Calculated properties

According to r²SCAN+U, the (001) surface of Ni2Ge3O8 (space group C2/m) has an ionization potential of 6.8 eV.
According to r²SCAN, Ba8In8O19 (space group Cm) has a shear modulus of 42 GPa and a Young's modulus of 109 GPa.
According to r²SCAN, Zn3GaAl4 (space group R-3m) has a shear modulus of 26 GPa and a Young's modulus of 72 GPa.
At the Boltzmann equation in PET-MAD, on a structure that the potential relaxed and DFT didn't level, V2SbAsO10 (space group P-4) (temperature: 300) shows a mean lattice thermal conductivity at 300 K by the Boltzmann equation in a learned potential of 2.68 W/(m K), a lattice thermal conductivity in its best direction at 300 K by the Boltzmann equation in a learned potential of 3.47 W/(m K), a lattice thermal conductivity in its worst direction at 300 K by the Boltzmann equation in a learned potential of 1.12 W/(m K), a ratio of the best direction's lattice thermal conductivity to the worst's at 300 K by the Boltzmann equation in a learned potential of 3.10, a mean lattice thermal conductivity with one isotope of each element at 300 K by the Boltzmann equation in a learned potential of 2.69 W/(m K) and a mean width of the phonons, as a share of their frequency, at 300 K by the Boltzmann equation in a learned potential of 2.89 %.
At the r²SCAN level, Rb2KAg9Au6 (space group P6/mmm) shows a resistivity at 300 K of 9 μΩ cm.
At the r²SCAN, harmonic level, TlPbZrTaO6 (space group Aem2) (element: Zr) shows a root-mean-square displacement of Zr along one axis at 298 K by r2SCAN of 0.066 Å.
At the r²SCAN level, Cs4Al2O5 (space group Pnma) shows a net moment of 0.0 μB per atom.
At the GGA-PBEsol level, Ir2GaGe (space group Pmn2_1) shows a density of 14.20 g/cm³, an energy above competing phases of 91 meV/atom and a states at Fermi level of 0.58 per eV per atom.